DFT results

TiSiC2 (P63mc) / PBEsol / formation energy: -0.10 eV/atom